Computed values

Within DFT-PBEsol, Rh4Ni [I4/m] (under 2.5 GPa) is found to have an electronic density of states near the Fermi level (within about 0.2 eV) of 1.472 states/eV per atom.
Ba2AlO3Cl [P4/nmm] was studied in MACE-MPA-0 (machine-learned potential), where its lowest zone-centre optic mode frequency (negative when imaginary) equals 40.79 cm^-1.
Within PET-OMat-S (machine-learned potential), Sr4SbAs [P4/mmm] is found to have a bulk elastic modulus of 30 GPa.
AlPt2Zn2Ga2 [R-3m] (on the lattice of MgPt2Zn2Ga2) was studied in hybrid DFT (HSE06), where its calculated energy gap equals 0.0 eV.
Within DFT (r2SCAN), SnSiO4 [Cmmm] (-1.5% equibiaxial strain in (001)) is found to have a volume of 10 Å³ per atom.
double perovskite Ba2HoSbO6 (-4.5% equibiaxial strain in (001)) was studied in DFT (r2SCAN) (remark: not the ground state; doubtful: the run may have ended in a false, metastable or unconverged electronic or spin state), where its strain-induced change in total energy equals 167.0 meV/atom.
Sr2RuH6 [Fm-3m] was studied in PET-OMAD-S (machine-learned potential), where its G_H equals 30.13 GPa, its VRH Young's modulus equals 74.84 GPa, its elastic modulus C11 equals 96.60 GPa, its elastic modulus C12 equals 24.24 GPa, its elastic modulus C44 equals 26.65 GPa and its ν (Hill average) equals 0.242.
Within hybrid DFT (HSE06), Nb2AsP [Imm2] is found to have an electronic density of states near the Fermi level (within about 0.2 eV) of 0.122 states/eV per atom.
Ca2WS5 [C2] was studied in DFT (r2SCAN), where its mass density equals 3.323 g/cm3, its mean nearest-neighbour distance equals 2.403 Å, its unit-cell parameter a equals 12.01 Å, its lattice constant b equals 5.632 Å, its lattice parameter c equals 7.778 Å and its conventional unit cell angle β equals 126.3 deg.
MgAuPtAl [F-43m] was studied in OFR2, where its electronic density of states near the Fermi level (within about 0.2 eV) equals 0.279 states/eV per atom and its mean magnitude of the group velocity on the Fermi surface equals 11.71 10⁵ m/s.
Within PBEsol+D3(BJ), Ba2Lu2O5 [P4/mmm] (under 4 GPa) is found to have a volume of 16 Å³ per atom.
Ti6SeO5 [P-62m] (-2% equibiaxial strain in (10-10)) was studied in DFT (r2SCAN), where its volume equals 11 Å³ per atom.
SrIrNi [Imma] was studied in hybrid DFT (HSE06), where its calculated energy gap equals 0.0 eV.
SnGeSi [C2/m] was studied in hybrid DFT (HSE06), where its lowest zone-centre optic mode frequency (negative when imaginary) equals 61.80 cm^-1.
Within hybrid DFT (HSE06), NiCuPb2 [P-3m1] (fixed NiCuSb2 cell) (remark: without LO-TO splitting) is found to have an ω_max(Γ) of 221 cm^-1.
Within MACE-MPA-0 (machine-learned potential), CaPtAu2 [P4/mmm] is found to have a volume of 19 Å³ per atom.
Within r²SCAN+SOC, AuZn3 [Pm-3m] is found to have an electronic density of states near the Fermi level (within about 0.2 eV) of 0.233 states/eV per atom.
Within M05, SiGe [P-3m1] (+1.5% biaxial strain in (0001), no Poisson relaxation) is found to have a calculated energy gap of 1.5 eV. As measured, Si0.5Ge0.5 (alloy, amorphous) has an optical gap of 1.45 eV (film, hydrogenated a-Si,Ge:H, about 50 at.% Ge, glow discharge, Tauc plot).
Within SevenNet-0 (machine-learned potential), HfTaAl2 [Cmmm] (fixed TiTaAl2 cell) (remark: without LO-TO splitting) is found to have an ω_max(Γ) of 345 cm^-1.
Within hybrid DFT (HSE06), ZrSc2Pt3Pd3In3 [Imm2] (+2% equibiaxial strain in (100)) is found to have a volume of 18 Å³ per atom.
CrSe2 [Pa-3] (fixed CrS2 cell) was studied in DFT (r2SCAN), where its electronic density of states near the Fermi level (within about 0.4 eV) equals 0.232 states/eV per atom, its spin polarisation near the Fermi level equals -24.65 % and its maximum local spin moment equals 2.450 μB.
Cu3Ni2 [C2/m] was studied in DFT-PBEsol, where its lowest zone-centre optic mode frequency (negative when imaginary) equals 88.22 cm^-1.
Within HSE06+D3, HfRuIBr5 [Cm] is found to have a mass density of 5.240 g/cm3, a mean nearest-neighbour distance of 2.565 Å, a unit-cell parameter a of 7.060 Å, a lattice constant b of 11.81 Å, a lattice parameter c of 6.125 Å and a conventional unit cell angle β of 91.12 deg.
Within DFT (r2SCAN), CrCu4In [F-43m] is found to have an E_form of 0.0 eV per atom.
CoAsO4 [C2/m] (+2.4% equibiaxial strain in (100)) was studied in r²SCAN+rVV10, where its strain-induced change in total energy equals 19.05 meV/atom and its half-trace of the in-plane stress tensor (compression negative) equals 12.04 GPa.
Within DFT-PBEsol, CdHg2In3Sb3S3 [Cm] is found to have a volume of 30 Å³ per atom.
Within hybrid DFT (HSE06), Na3AsSe4 [I-43m] (on the lattice of Na3PSe4) is found to have a calculated minimum direct energy gap of 1.582 eV.
Within DFT (LDA), In5Ga2N7 [R3m] is found to have a calculated energy gap of 0.0 eV.
Ta3NbRu2 [Amm2] was studied in hybrid DFT (HSE06), where its volume equals 16 Å³ per atom.
Within PET-MAD-S 1.6 (machine-learned potential), InScMo2O8 [P-3m1] is found to have a bulk elastic modulus of 35 GPa.
Sn3Hg2PbS6 [P-31m] was studied in DFT (r2SCAN) (remark: doubtful: the cell and its end members may not have kept one structure), where its enthalpy of mixing ΔH_mix from the P-3m1 end members SnHgS2 and SnPbS2 equals 56.62 meV/atom.
Ta2W2CN3 [Pmm2] was studied in hybrid DFT (HSE06), where its electronic density of states near the Fermi level (within about 0.2 eV) equals 0.276 states/eV per atom.